Calculated properties

compound	system	functional	remark	ΔV (electrostatic potential averaged over atomic sites, layer 5 − layer 4, counted from the bottom) [mV]	charge transfer (CT) in electrons from lower layer 4 to upper layer 5 [×10¹² cm⁻²]
a 5-layer stack of MoSe2 in AbA BcB CaC AbA CaC stacking	sites lettered from the bottom, anions in capitals	r²SCAN+rVV10	not checked against measurements	38.3	-1.42